- RbKAu2SeS [Amm2]: MACE-MPA-0 (machine-learned potential) RbKAu2S2–RbKAu2Se2 mixing energy (Amm2 endmembers as reference) 1.658 meV/atom
- Rb2K2Au4SeS3 [Imm2, #44]: HSE06 (remark: doubtful: it includes the strain energy of another functional's geometry) RbKAu2S2–RbKAu2Se2 mixing energy (Amm2 endmembers as reference) 2.946 meV/atom